DFT results

[DFT (r2SCAN)] Mn at the Ir(111)/3C-SiC(111) coincidence interface with Si-terminated SiC, optimal segregation site, A = 0.77 nm² per solute, coincidence lattice of 4:3 surface meshes, azimuthal rotation 30°, SiC strained by 1.9% and 1.9% (remark: an idealized interface, with no sites tried inside the SiC): distance between the manganese solute and its closest iridium neighbor = 2.64 angstrom, distance between the manganese solute and its closest carbon neighbor = 2.69 angstrom, distance between the manganese solute and its closest silicon neighbor = 2.88 angstrom, atoms-in-molecules (AIM) charge of the Mn solute atom = 1.02 e, Hirshfeld-partitioned magnetic moment of solute Mn = 3.72 μB, V_Vor(Mn solute) = 14.8 Å³
[ωB97X-D3(BJ)] the transition state of the gas-phase oxidative addition Ru(Me-amd)2(CO) + SiH2Cl2 → Ru(Me-amd)2(SiH2Cl)Cl(CO), singlet path; Me-amd: N,N'-dimethylacetamidinate: imaginary-mode wavenumber (magnitude) = 69 cm-1, Hirshfeld fragment charge (first reactant) = 0.18 e
[transition-state theory on r²SCAN+rVV10] single Sb adatom on the Mg(0001) surface (remark: this method missed its lab check on barriers; only a scale, as the barrier is under 3 kT): single-path hopping rate in the most favourable direction at 250 °C = 1.6e+11 s⁻¹, single-path hopping rate in the most favourable direction at 400 °C = 2.7e+11 s⁻¹
[rev-vdW-DF2//r²SCAN+rVV10] MnCl2(10-14), reaction Mn(HCOO)2* → Mn vacancy + Mn(HCOO)2(g) at a top Mn atom (originally bonded to 5 Cl), 1.58 nm² cell (remark: not checked against measurements): etch product desorption energy = 2.40 eV
[DFT-PBEsol] KTaO₃ (perovskite), (110) film at +2% biaxial strain, space group Cmm2 (remark: not checked against measurements): strain energy relative to the unstrained cell = 49.4 meV per formula unit, average in-plane stress σ_avg (> 0 for tension) = 5.7 GPa
[hybrid DFT (HSE06)] quartz (SiO₂) in P3₂21, Zr_Si–Ge_Si center, charge -1, spin 1/2, about C1 symmetry, nucleus: O with 1 Si at 1.61 Å, 1 Ge at 1.95 Å and 1 Zr at 2.57 Å, 1.95 Å from the atom with the most spin (remark: a lower, rearranged state exists): ¹⁷O A-tensor eigenvalue of smallest magnitude = -107 MHz, intermediate-magnitude principal value of the ¹⁷O hyperfine tensor = -108 MHz, ¹⁷O principal hyperfine coupling constant (largest in magnitude) = -181 MHz, core-polarization contribution to the ¹⁷O isotropic hyperfine coupling constant = 18.7 MHz
[PBE0-D3(BJ)//ωB97X-D3(BJ)] gaseous Mo(SiCl3)I3 (remark: the singlet is spin-contaminated, so the true gap may be twice this): ΔEST (singlet minus triplet) = 32.9 kJ mol⁻¹
[HSE06 on r²SCAN geometries] non-crystalline In–Ga–Zn oxide with [In]:[Ga]:[Zn] = 3:2:1, O atom (bonded to 2 In and 1 Ga; 2.69 Å from the defect) at interstitial H (charge +1; as a hydroxyl; nearest metals Ga at 2.5 Å, In at 2.6 Å, Ga at 2.6 Å, In at 2.7 Å and In at 2.8 Å) (remark: such values missed their lab check; a learned potential made the glass): nuclear quadrupole coupling constant C_Q of ¹⁷O = 5.04 MHz
[DFT (r2SCAN)] 4H-SiC in P63mc, Mg on Si's site next to vanadium (V, which isn't a vacancy) on Si's site, 4H polytype, charge -2, C1 symmetry, local vibrational mode: the 4th highest of 4, mostly of atoms other than the defect's Mg, in a phonon gap: fraction of the mode's kinetic energy on a C atom 2.10 Å from the defect's Mg atom = 0.58, normalised kinetic energy distribution (KED) weight of the Si atom contributing more to the mode out of 2 nearby = 0.07, squared amplitude of the normalized mass-weighted eigenvector on a nearby Si atom (smaller value of 2 such atoms) = 0.07, mode kinetic energy fraction on the defect Mg = 0.05, squared amplitude of the normalized mass-weighted eigenvector on a V atom close to the defect = 0.04
[r²SCAN+rVV10//rev-vdW-DF2] CHCHCCCH/CoSi₂(110) with mixed Co/Si termination (remark: the same calculation in rev-vdW-DF2 missed its lab check; the surface itself rearranges): formation energy w.r.t. CH₄(g) + H₂(g) = 6.73 eV
[r²SCAN+rVV10] amorphous InGaZnO₄ network, reaction Zn-O + H2S → Zn-SH + H-O of one molecule with one Zn-O bond, products, typical 2.01 Å Zn–O bond, attacked Zn bonded to 4 O, the O that leaves bonded to 2 Zn and 2 In at 107°, 118° and 127° to the bond (remark: a learned potential made the glass; other bonds change too; the molecule falls apart with no barrier): Bader effective charge of the Zn being attacked = 1.22 e, Bader charge on the leaving O atom = -1.27 e, net atomic charge of the molecule's S from Bader analysis = -0.57 e, Bader charge q(H) of the transferred atom = 0.59 e
[DFT-PBEsol] erbium-doped ZrO₂ in the polar Pca2_1 phase, Er on 6.25% of cation sites with compensating V_O on 1.56% of O sites, (001) film with εxx = εyy = 0% in the film plane, one Zr₃₀Er₂O₆₃ SQS supercell, all polar units switched together via the tetragonal phase (remark: not checked against measurements): polarization switching barrier = 31.4 meV per formula unit, ΔE(reversed − initial), same dopant site occupancy = 11.7 meV per formula unit, spontaneous polarisation along c, taken as half the switched charge = 49.1 μC/cm2